At the LAK on r²SCAN geometries level, an O atom (bonded to 2 Ga and 2 Zn at 1.91 to 2.07 Å) in amorphous In-Ga-Zn-O (In:Ga:Zn = 1:4:1) (no defects, quench #5) (remark: such values missed their lab check; a learned potential made the glass) shows a quadrupole coupling C_Q of ¹⁷O of 4.14 MHz. According to r2SCAN, an O atom (bonded to 3 In and 1 Zn; 2.66 Å from the defect) at an O vacancy holding one H (charge +1; as H on metal; the missing O was bonded to 1 In, 1 Ga and 2 Zn; nearest metals Ga at 1.8 Å, Zn at 2.2 Å, In at 2.5 Å, Zn at 2.9 Å and Ga at 3.2 Å) in amorphous In-Ga-Zn-O (In:Ga:Zn = 1:1:2) (remark: such values missed their lab check; a learned potential made the glass; the sign means little, as η is near 1) has a quadrupole coupling C_Q of ¹⁷O of 1.68 MHz and a field-gradient asymmetry η of 0.97. At the r2SCAN level, an O atom (neighbours Ga at 1.82 Å (which has 4 O), Ga at 1.88 Å (5 O), Ga at 1.93 Å (4 O); 2.4 Å from the defect) at an O vacancy holding one H (charge -1; as H on metal; the missing O was bonded to 3 Ga; nearest metals Ga at 1.4 Å, Ga at 1.5 Å, Ga at 2.6 Å, Ga at 2.8 Å and Ga at 3.4 Å) in amorphous Ga2O3 (a-Ga2O3) (remark: such values missed their lab check; a learned potential made the glass; the structure isn't a minimum in HSE06; metals trap two of the electrons) shows a quadrupole coupling C_Q of ¹⁷O of 5.84 MHz and a field-gradient asymmetry η of 0.42. According to r2SCAN, an O atom (bonded to 2 In and 1 Ga; 3.49 Å from the defect) at interstitial H (charge -1; as a hydroxyl; nearest metals In at 2.3 Å, In at 2.4 Å, In at 2.7 Å, In at 2.9 Å and In at 2.9 Å) in In-Ga-O in the amorphous phase (In:Ga at. ratio 3:1) (remark: such values missed their lab check; a learned potential made the glass; metals trap two of the electrons, and in HSE06 such forms are almost never as stable as charge +1) has a quadrupole coupling C_Q of ¹⁷O of 5.74 MHz and a field-gradient asymmetry η of 0.39. According to LAK on r²SCAN geometries, an O atom (bonded to 1 In and 2 Ga at 1.84 to 2.13 Å) in In-Ga-O in the amorphous phase (In:Ga at. ratio 1:5) (no defects, quench #6) (remark: such values missed their lab check; a learned potential made the glass) has a quadrupole coupling C_Q of ¹⁷O of 5.12 MHz. At the r2SCAN level, an O atom (bonded to 2 Ga and 1 Zn; 3.94 Å from the defect) at an O vacancy (charge 0; the missing O was bonded to 1 In, 1 Ga and 2 Zn; nearest metals Zn at 1.6 Å, Zn at 1.7 Å, In at 2.2 Å, Ga at 2.4 Å and Zn at 2.8 Å) in amorphous In-Ga-Zn-O (In:Ga:Zn = 1:3:6) (remark: such values missed their lab check; a learned potential made the glass) shows a quadrupole coupling C_Q of ¹⁷O of 4.51 MHz and a field-gradient asymmetry η of 0.81. According to HSE06 on r²SCAN geometries, an O atom (neighbours Ga at 1.88 Å (which has 4 O), Zn at 2.07 Å (4 O), In at 2.10 Å (4 O), Zn at 2.49 Å (5 O); 2.48 Å from the defect) at an O vacancy (charge +2; the missing O was bonded to 1 In, 1 Ga and 2 Zn; nearest metals In at 2.2 Å, Zn at 2.3 Å, Ga at 2.5 Å, Zn at 2.6 Å and In at 3.6 Å) in amorphous In-Ga-Zn-O (In:Ga:Zn = 3:2:1) (remark: such values missed their lab check; a learned potential made the glass; includes a lasting rearrangement of the glass) has a quadrupole coupling C_Q of ¹⁷O of -4.81 MHz and a field-gradient asymmetry η of 0.78. At the r2SCAN level, an O atom (bonded to 4 Zn; 2.41 Å from the defect) at interstitial H (charge -1; as a hydroxyl; nearest metals Zn at 2.5 Å, In at 2.5 Å, Zn at 2.5 Å, In at 2.9 Å and Zn at 3.1 Å) in In-Zn-O in the amorphous phase (In:Zn at. ratio 2:1) (remark: such values missed their lab check; a learned potential made the glass; it may ionize in a larger cell; metals trap two of the electrons, and in HSE06 such forms are almost never as stable as charge +1) shows a quadrupole coupling C_Q of ¹⁷O of 2.52 MHz and a field-gradient asymmetry η of 0.72. According to LAK on r²SCAN geometries, an O atom (bonded to 2 In, 1 Ga and 1 Zn; 3.95 Å from the defect) at an O vacancy (charge +2; the missing O was bonded to 2 In and 1 Zn; nearest metals In at 1.7 Å, In at 2.4 Å, Zn at 2.8 Å, Ga at 3.1 Å and Zn at 3.5 Å) in amorphous In-Ga-Zn-O (In:Ga:Zn = 2:1:2) (remark: such values missed their lab check; a learned potential made the glass) has a quadrupole coupling C_Q of ¹⁷O of 3.12 MHz. At the LAK on r²SCAN geometries level, an O atom (bonded to 1 In and 2 Ga; 2.85 Å from the defect) at an O vacancy with one H 2.5 Å away (charge -1; as H on metal; the missing O was bonded to 2 Ga and 1 Zn; the metals nearest to the vacant site are Ga at 1.4 Å, Zn at 1.6 Å, Ga at 2.9 Å, Ga at 3.4 Å and Zn at 3.4 Å) in amorphous In-Ga-Zn-O (In:Ga:Zn = 2:3:1) (remark: such values missed their lab check; a learned potential made the glass; metals trap two of the electrons, and in HSE06 such forms are almost never as stable as charge +1) shows a quadrupole coupling C_Q of ¹⁷O of 3.55 MHz. According to HSE06 on r²SCAN geometries, an O atom (bonded to 1 In and 2 Ga; 2.20 Å from the defect) at interstitial H (charge +1; as a hydroxyl; nearest metals Ga at 2.5 Å, In at 2.7 Å, Ga at 2.9 Å, In at 3.1 Å and Zn at 3.1 Å) in a-InGaZnO4 obtained at a quenching rate of 3 K ps⁻¹ (remark: such values missed their lab check; a learned potential made the glass; the sign means little, as η is near 1) has a quadrupole coupling C_Q of ¹⁷O of 3.79 MHz. According to r2SCAN, an O atom (neighbours Zn at 1.89 Å (which has 4 O), In at 2.09 Å (5 O), In at 2.12 Å (5 O); 2.6 Å from the defect) at interstitial H (charge -1; as H on metal; nearest metals In at 1.9 Å, In at 2.0 Å, Zn at 2.7 Å, Ga at 2.9 Å and In at 3.4 Å) in amorphous In-Ga-Zn-O (In:Ga:Zn = 3:1:1) (remark: such values missed their lab check; a learned potential made the glass; usually not the lowest form at this charge) has a quadrupole coupling C_Q of ¹⁷O of 3.66 MHz and a field-gradient asymmetry η of 0.85.